Calculated properties

| crystal | system | method | remark | result |
|---|---|---|---|---|
| a-Si3N4 with 4.3 NH2/nm² and 4.3 NH/nm² | reaction [C2H3O2]* + Ru(cymene)(chd) → [C2H3O2]Ru(cymene)* + chd (Ru(cymene)(chd) = (1,3-cyclohexadiene)(p-cymene)ruthenium) at a full inhibitor layer of acetic acid (bound by AcOH + NH2* → C2H3O2* + NH3; 4.3 per nm²), 1.16 nm² cell, gas at 10 Pa | transition-state theory on rev-vdW-DF2//r2SCAN+rVV10 | not checked against measurements; from a constrained structure, not a true saddle; its edge-sharing tetrahedra may be unusually reactive; one patch of a glass that a learned potential made; the slab has a lower form; the true top may be higher; with estimated vibrations | log10 of the net rate per site in s⁻¹, ignoring competing reactions (150 °C) -32.3; log10 of the net rate per site in s⁻¹, ignoring competing reactions (250 °C) -26.3; log10 of the net rate per site in s⁻¹, ignoring competing reactions (350 °C) -22.2 |
| methylated amorphous SiO2 with 2.8 Si-CH3/nm² and 1.4 OH/nm² (model of SiOCH) | reaction PhPO3H2 → C6H6O3P* + H* (by O-H scission, opening one of the surface's Si-O bonds; PhPO3H2 = phenylphosphonic acid), 1.45 nm² cell, gas at 10 Pa | transition-state theory on HSE06-D3(BJ)//r2SCAN+rVV10 | r2SCAN+rVV10 missed its lab check on sticking probabilities; a lower path may exist; one patch of a glass that a learned potential made; the product can fall back, so it assumes a further step that takes 1 s; the slab may have a lower form; with estimated vibrations | log10 of the net rate per site in s⁻¹, ignoring competing reactions (150 °C) -9.8; log10 of the net rate per site in s⁻¹, ignoring competing reactions (250 °C) -8.9; log10 of the net rate per site in s⁻¹, ignoring competing reactions (350 °C) -9.9; log10 of the net rate per site in s⁻¹, ignoring competing reactions (450 °C) -10.7 |